Formula & Symmetry & Case & Method & Work function φ [eV] \\
\hline
FeCo4Al & C2/m & (11-2) surface & DFT (r2SCAN) & 4.78 \\